First-principles data

tetragonal MnMg$_{4}$Te$_{5}$ (I-4) / r²SCAN+rVV10 / elastic constant (C16) 5.1 GPa